DFT results

crystal, symmetry, system, theory, remark, result, measured
ThGeSe, I4/mmm, "Bi substituting for Ge, 1 in 10", PBEsol, -, substitution energy 0.34 eV, -
ScIn3O6, Pc, -, r2SCAN, -, "energy of mixing ΔE_mix (reference states: In₂O₃ and Sc₂O₃, both in space group Pbcn) 10.88 meV/atom", -
TaAs2, C2/m, -, PBEsol, -, shortest interatomic contact 2.440 angstrom, -
ZrTi₃Si₈, "Amm2, orthorhombic", "neutral titanium vacancy defect (site 2 of 2), supercell size: 36 atoms, reference: pure elements", AM05, doubtful: it includes the strain energy of another functional's geometry, E_form 3.32 eV, -
In₅N₄As, "Imm2, orthorhombic", -, AM05, doubtful: it includes the strain energy of another functional's geometry, formation energy per atom 0.01 eV atom⁻¹, -
MoSeTe, "P3̄m1, trigonal", "freestanding sheet, 1 layer thick", PET-MAD-S 1.6 (machine-learned potential), doubtful: it includes the strain energy of another functional's geometry, formation energy per atom -0.48 eV atom⁻¹, -
CoAg, R-3m, "(11-20) surface, 8.0 Å film", PBEsol, -, net magnetic moment μ 0.84 μB per atom, -
CoCu₅, "P2/m, monoclinic", "(001) facet, 18.5 Å thick film", PBEsol, -, DOS near EF (about ±0.2 eV) 0.649 states/eV per atom; spin polarization P close to the Fermi level -45.81 %; largest local spin magnetic moment μ_spin 1.373 μB, -
CoB, "Pnma, orthorhombic", -, rVV10, doubtful, DOS near EF (about ±0.2 eV) 0.187 states/eV per atom, -
InGa₂Sb₃, "I4̄m2, tetragonal", "(100) facet, 4.4 Å thick film", HSE06, -, electron affinity 3.79 eV, -
2H-SiC, "P6₃mc, hexagonal", "(112̄0) facet, 4.6 Å slab, dangling bonds saturated with H", PBEsol, -, E_surf with the bulk solid and H₂ molecules as reference states 0.001 J m⁻², -
Cu, -, "(111)-cut slab, ~8 Å thick, outermost Cu replaced by Co", PBE, -, DOS near EF (about ±0.2 eV) 1.051 states/eV per atom; spin polarization P close to the Fermi level -67.76 %; largest local spin magnetic moment μ_spin 1.683 μB, -
Al₃Co, "Pm3̄m, cubic", "(111) facet, 10.8 Å thick film", SevenNet-0 (machine-learned potential), -, surface energy per unit area 0.59 J m⁻², -
SnGeO₄, "I4₁md, tetragonal", -, PBEsol+D3, doubtful: it includes the strain energy of another functional's geometry, formation energy per atom -1.77 eV atom⁻¹, -
Cd₂HgZn₂S₅, "R3m, rhombohedral", "(112̄0) facet, 8.0 Å thick film", LDA, doubtful: it includes the strain energy of another functional's geometry, surface energy per unit area 0.43 J m⁻², -
rock salt PbS, -, "(110) facet, 10.6 Å thick film", HSE06, -, electron affinity 4.15 eV, PbS (Fm-3m): electron affinity 4.6 eV (300 K)